Computed values

According to r2SCAN, Ca2ZrO3 [P21/m] has a ΔE_f of -2.97 eV per atom. At the GW (G0W0@r2SCAN) level, B28C3 [P1, no. 1] (start: r²SCAN) shows a theoretical band-gap energy of 2.38 eV. At the r2SCAN level, the (110) facet of AlFe2Pa [Fm-3m, no. 225] shows a surface energy of 1.31 J/m2. At the r2SCAN level, Mg2NbN3 [Cmme] shows a ΔE_f of -1.18 eV per atom. According to HSE06+D3, Cd5InSb2As3 [Cc] has a ΔE_f of -0.08 eV per atom. At the r2SCANh level, VBaO3 [I4/mmm, no. 139] shows a theoretical E_g^dir of 1.38 eV, a D_calc of 6.40 g/cm³ and a formation energy with respect to competing phases of 86 meV per atom. According to r2SCAN, Pd5C3Bi [Amm2, no. 38] has a theoretical band-gap energy of 0.00 eV. At the r2SCAN level, VGa [P4/mmm] shows a V/N of 14.0 Å3/atom.